Computed values

[a mean-field microkinetic model on r2SCAN+rVV10//rev-vdW-DF2 (worse than guessing on published processes)] thermal atomic layer deposition of Mo5Si3 from Mo(C6H6)2 followed by SiH2Cl2 on the Si-terminated Mo5Si3(110) surface, doses: 10 Pa for 2 s then 100 Pa for 10 s, with 5 s purges (remark: this model missed its lab check; the model has no sink for the precursor's carbon, so any that stays limits growth; some by-products' volatility is assumed; no growth of Mo5Si3; that may be false, as this functional puts deposition too far uphill; the lack of growth may be false, as a ligand can't leave in the model): net Mo atom uptake per ALD cycle at 100 °C = 0.00 atoms/nm², net Si atom uptake per ALD cycle at 100 °C = 0.00 atoms/nm²
[a mean-field microkinetic model on rev-vdW-DF2 (worse than guessing on published processes)] molybdenum thermal ALD on the Mo(111) surface by alternating MoO2I2 and CH3OH pulses, doses: 10 Pa for 2 s then 100 Pa for 10 s, with 5 s purges (remark: this model missed its lab check; a real surface may go on oxidising; by-products leave only because the model's crowding weakens their binding; self-limited growth; the precursor alone deposits more if its residues can form a compound): net Mo atom uptake per ALD cycle at 300 °C = 2.1 atoms/nm²